Simulation summary

1. in-plane Ta diffusion along the coincidence interface between Cu(111) and Si-terminated 3C-SiC(111), matched at 13:9 surface cells, rotated by 13.9°, SiC strained by -1.4% and -1.4%: r²SCAN (remark: this method missed its lab check; an idealized interface) migration energy of the Ta–vacancy pair on Cu sites along [-101] 2.13 eV, migration energy of the Ta–vacancy pair on Cu sites along [1-21] 2.13 eV